Simulation summary

Within DSH, monoclinic MgHgTe₂ in C2/c is found to have a calculated direct band gap of 2.071 eV.

Within DFT (PBEsol), rhombohedral Nb₄AlC₂ in R-3m is found to have a formation energy of -0.52 eV atom⁻¹.